Within r²SCAN+rVV10 with HSE06 band edges, tetragonal ScPO4 (110) covered by orthorhombic SrSn (010) (remark: this method failed a lab check: a barrier's change between two metals on one substrate) is found to have an electron barrier height of 0.846 eV and a hole barrier height of 5.86 eV.
trigonal La2O2Se (0001) grown on bixbyite Gd2O3 (110) was studied in r²SCAN+rVV10, where its ideal work of separation equals 1.30 J/m^2, its shortest nearest-neighbour distance across the interface equals 2.19 angstrom and its interface dipole equals 0.607 eV.
a Si1−xGex (x = 0.03125)/Si1−xGex (x = 0.21875) heterostructure (substrate: Si(001)) was studied in HSE06+SOC, where its conduction band discontinuity ΔEc (positive if higher in Si0.78125Ge0.21875) equals 0.0564 eV, its valence band discontinuity ΔEv (positive if higher in Si0.96875Ge0.03125) equals -0.198 eV, its calculated Eg(Si0.96875Ge0.03125) equals 1.10 eV and its calculated Eg(Si0.78125Ge0.21875) equals 0.956 eV.
Within r²SCAN+rVV10 with HSE06 band edges, P4/nmm Ba2OTe(001) on Pm-3m Ca3BiN(100) is found to have a valence band discontinuity ΔEv (positive if higher in Ba2OTe) of -2.38 eV and a conduction band discontinuity ΔEc (positive if higher in Ba2OTe) of -0.677 eV.
Within r²SCAN+rVV10 with HSE06 band edges, a cubic PbS (100)/InSe (0001) [P6_3/mmc] stack, lattice match 2 is found to have a valence band discontinuity ΔEv (positive if higher in PbS) of 1.31 eV and a conduction band discontinuity ΔEc (positive if higher in PbS) of 0.631 eV.
Within r²SCAN+rVV10, P42/nmc ZrO2(101) on P63/mmc Zr2N2S(0001) is found to have an ideal work of separation of 2.81 J/m^2, a shortest nearest-neighbour distance across the interface of 2.06 angstrom and an interface dipole of 0.396 eV.
hexagonal CaTa4O11 (10-12) grown on sulvanite-type Cu3TaTe4 (110) was studied in r²SCAN+rVV10, where its ideal work of separation equals 0.750 J/m^2, its shortest nearest-neighbour distance across the interface equals 1.95 angstrom and its interface dipole equals 0.399 eV.
a KxNa1−xTaO3 (x = 0.5)/BaSnO3 heterostructure (substrate: PrScO3(001)) was studied in a dielectric-dependent hybrid+SOC (remark: this method failed a lab check: barrier for electrons), where its conduction band discontinuity ΔEc (positive if higher in BaSnO3) equals -0.568 eV.